AgCuTl2S4 in I-42m, tetragonal, +3.6% equibiaxial strain in (001); r2SCAN; lattice constant a 6.032 Å; lattice constant c 10.65 Å; density 6.069 g/cm³; mean distance to the nearest neighbour 2.406 Å; shortest distance from Tl to its first shell of neighbours 2.609 Å; longest distance from Tl to its first shell of neighbours 2.609 Å
AgTlO2 in C2/m, monoclinic; r2SCAN; lattice constant a 5.935 Å; lattice constant b 3.427 Å; lattice constant c 6.699 Å; density 8.782 g/cm³; mean distance to the nearest neighbour 2.123 Å; mean distance from Tl to its 6 nearest neighbours 2.278 Å
GaAl2P3 in Imm2, orthorhombic, +1% equibiaxial strain in (001); PBEsol; lattice constant a 3.901 Å; lattice constant b 11.70 Å; lattice constant c 5.403 Å; density 2.917 g/cm³; mean distance to the nearest neighbour 2.371 Å; shortest distance from Al to its first shell of neighbours 2.373 Å
Pb3Sn3Se2Te4 in C2/m, monoclinic, +1.5% equibiaxial strain in (010); r2SCAN; lattice constant a 19.91 Å; lattice constant b 4.437 Å; lattice constant c 9.145 Å; density 6.973 g/cm³; mean distance to the nearest neighbour 3.071 Å; shortest distance from Se to its first shell of neighbours 2.908 Å
Mg3Nb2O8 in C2/m, monoclinic, uniaxially strained by -3% along [001]; HSE06; lattice constant a 10.49 Å; lattice constant b 6.135 Å; lattice constant c 5.024 Å; density 4.255 g/cm³; mean distance to the nearest neighbour 1.891 Å; shortest distance from Nb to its first shell of neighbours 1.823 Å
LiCuGa2Se2S2 in C2, monoclinic, -1.2% equibiaxial strain in (010); HSE06; lattice constant a 7.746 Å; lattice constant b 10.90 Å; lattice constant c 5.463 Å; density 4.325 g/cm³; mean distance to the nearest neighbour 2.340 Å; shortest distance from Ga to its first shell of neighbours 2.302 Å
Sc2ZrIn in P4/mmm, -1% biaxial strain in the (001) plane; r2SCAN; lattice constant a 3.310 Å; lattice constant c 8.406 Å; density 5.337 g/cm³; mean distance to the nearest neighbour 3.124 Å; shortest distance from Sc to its first shell of neighbours 3.103 Å; longest distance from Sc to its first shell of neighbours 3.310 Å
BaBO3 in P1, triclinic, external pressure of 4.5 GPa; r2SCAN; lattice constant a 3.672 Å; lattice constant b 5.326 Å; lattice constant c 7.848 Å; density 4.631 g/cm³; mean distance to the nearest neighbour 1.619 Å; shortest distance from B to its first shell of neighbours 1.324 Å
WCuAl in P3_112, trigonal; r2SCAN; lattice constant a 4.813 Å; lattice constant c 6.373 Å; density 10.69 g/cm³; mean distance to the nearest neighbour 2.632 Å
GaAl3N4 in Amm2, orthorhombic, uniaxially strained by +2% along [100]; r2SCAN; lattice constant a 3.175 Å; lattice constant b 6.243 Å; lattice constant c 8.689 Å; density 3.985 g/cm³; mean distance to the nearest neighbour 1.897 Å; shortest distance from Ga to its first shell of neighbours 1.948 Å
Ag3TlTiS4 in P-43m; r2SCAN; lattice constant a 6.159 Å; density 5.005 g/cm³; mean distance to the nearest neighbour 2.469 Å; mean distance from Ag to its 4 nearest neighbours 2.567 Å
Cd2GeSe4 in I-42m; r2SCAN; lattice constant a 6.166 Å; lattice constant c 10.57 Å; density 5.067 g/cm³; mean distance to the nearest neighbour 2.451 Å; mean distance from Cd to its 4 nearest neighbours 2.659 Å
Ga3AlSb4 in P-43m, cubic, external pressure of 2 GPa; r2SCAN; lattice constant a 6.077 Å; density 5.351 g/cm³; mean distance to the nearest neighbour 2.630 Å; shortest distance from Al to its first shell of neighbours 2.639 Å; longest distance from Al to its first shell of neighbours 2.639 Å; change in volume -3.411 %
In2PdNi in P4/mmm, tetragonal; r2SCAN; lattice constant a 4.521 Å; lattice constant c 3.204 Å; density 10.01 g/cm³; mean distance to the nearest neighbour 2.771 Å; shortest distance from Ni to its first shell of neighbours 2.771 Å; longest distance from Ni to its first shell of neighbours 2.771 Å
beta-brass (ZnCu) in Pm-3m; r2SCAN; lattice constant a 2.918 Å; density 8.613 g/cm³; mean distance to the nearest neighbour 2.527 Å; mean distance from Zn to its 8 nearest neighbours 2.527 Å [experiment: a = 2.94 Å (β', B2, phase below 450 °C), density = 8.32 g/cm³ (zhanghengite, calculated from X-ray cell)]
InBN2 in P-4m2, tetragonal, external pressure of 3 GPa; r2SCAN; lattice constant a 2.919 Å; lattice constant c 4.646 Å; density 6.446 g/cm³; mean distance to the nearest neighbour 1.776 Å; shortest distance from N to its first shell of neighbours 1.666 Å; longest distance from N to its first shell of neighbours 1.666 Å
Ti2BiSb3 in Fmm2; r2SCAN; lattice constant a 5.857 Å; lattice constant b 9.622 Å; lattice constant c 9.506 Å; density 8.306 g/cm³; mean distance to the nearest neighbour 2.930 Å; mean distance from Sb to its 5 nearest neighbours 2.943 Å
BaMg2P2 in I4/mmm, tetragonal; r2SCAN; lattice constant a 4.232 Å; lattice constant c 13.42 Å; density 3.425 g/cm³; mean distance to the nearest neighbour 2.768 Å
ZrGeO4 (zirconium germanate) in Cmmm, orthorhombic; HSE06; lattice constant a 6.505 Å; lattice constant b 6.665 Å; lattice constant c 3.059 Å; density 5.706 g/cm³; mean distance to the nearest neighbour 1.933 Å; shortest distance from Ge to its first shell of neighbours 1.877 Å
B2 PdCu in Pm-3m, cubic; r2SCAN; lattice constant a 2.980 Å; density 10.67 g/cm³; mean distance to the nearest neighbour 2.580 Å [experiment: a = 2.96 Å (β, cP2)]
Mg2NiO3 in Immm, orthorhombic, uniaxially strained by -1.5% along [100]; HSE06; lattice constant a 2.923 Å; lattice constant b 4.205 Å; lattice constant c 8.892 Å; density 4.719 g/cm³; mean distance to the nearest neighbour 2.078 Å; shortest distance from Mg to its first shell of neighbours 2.072 Å
Mg4SSe2Te in P-4m2, +0.8% uniaxial strain along [110]; r2SCAN; lattice constant a 4.281 Å; lattice constant c 11.80 Å; density 3.184 g/cm³; mean distance to the nearest neighbour 2.570 Å; shortest distance from Se to its first shell of neighbours 2.580 Å; longest distance from Se to its first shell of neighbours 2.590 Å
CdO (cadmium oxide) in R3m, rhombohedral; r2SCAN; lattice constant a 3.618 Å; lattice constant c 25.87 Å; density 6.542 g/cm³; mean distance to the nearest neighbour 2.193 Å [experiment: CdO (rock-salt, Fm-3m): density = 8.15 g/cm³]
SrCa3S4 in P4/mmm, tetragonal, uniaxially strained by -0.75% along [110]; r2SCAN; lattice constant a 4.087 Å; lattice constant c 11.58 Å; density 2.886 g/cm³; mean distance to the nearest neighbour 2.842 Å; shortest distance from Ca to its first shell of neighbours 2.818 Å; longest distance from Ca to its first shell of neighbours 2.946 Å